First-principles data

With r²SCAN, we obtain for cubic Na6O2Se (Fm-3m, no. 225) a net magnetic moment μ of 0.00 μ_B/atom.
Calculations on monoclinic CoMnSe3 (Cc, no. 9) with r²SCAN yield a max. atomic moment of 3.48 Bohr magnetons, a saturation magnetisation μ_0M_s of 0.00 T, a magnitude of the spin polarisation of the Fermi-level density of states of 77 % and an energy of the lowest non-ferromagnetic order relative to the ferromagnetic state of -81 meV per magnetic atom.
With HSE, we obtain for hexagonal LiF (P63/mmc, no. 194) a theoretical smallest direct gap of 11.53 eV. In experiments on LiF (Fm-3m), the band gap is 13.6 eV (direct, at zone centre).
With r²SCAN, we obtain for orthorhombic GdMnFe (Imma, no. 74) a formation energy from the elements of 0.05 eV atom⁻¹.
Calculations on rhombohedral ordered CdTe0.6Se0.4 (R3m, no. 160) with r²SCAN+D3 yield a theoretical band gap of 0.72 eV. Experiment gives CdTe0.6Se0.4 (alloy) a band gap of 1.32 eV (minimum of gap versus composition).
Calculations on tetragonal Ag2MnGeS4 (I-4, no. 82) with r²SCAN yield a theoretical band gap of 1.56 eV.
Calculations on orthorhombic NbNiB2 (Pnma, no. 62) with GGA-PBE yield a cell volume per atom of 10.1 Å^3/atom.
With r²SCAN, we obtain for LiCaP (Pnma) a cell volume per atom of 19.0 Å^3/atom.